Task: estimate the DFT (PBEsol) result for Li2AgF3 (P-3m1).
Answer: volume 9.8 Å³/atom